amorphous In-Zn oxide (In:Zn = 2:1), In atom (bonded to 6 O at 2.07 to 2.31 Å), defect-free, quenched sample 5 | LAK on r2SCAN geometries (remark: such values missed their lab check, which had only other elements; a learned potential made the glass) | quadrupole coupling C_Q of ¹¹⁵In: -155 MHz